Simulation summary

## MnHfBr6 [P-31c]
r2SCAN+SOC results
orbital moments (spins along c, Mn): 0.014 μB
orbital moments (spins along [1 −1 0], Mn): 0.012 μB

## TaNb2VTe8 [R3m]
r2SCAN+SOC results
orbital moments (spins along a, Ta): 0.007 μB
orbital moments (spins along a, V): 0.010 μB

## CrMn2SnN [P4/mmm]
r2SCAN+SOC results
orbital moments (spins along c, Cr): 0.003 μB
orbital moments (spins along c, Mn): 0.006 μB
orbital moments (spins along a, Cr): -0.015 μB
orbital moments (spins along a, Mn): 0.017 μB

## YMn2C2 [Fddd]
r2SCAN+SOC results
orbital moments (spins along b, Mn): 0.004 μB
orbital moments (spins along c, Mn): 0.006 μB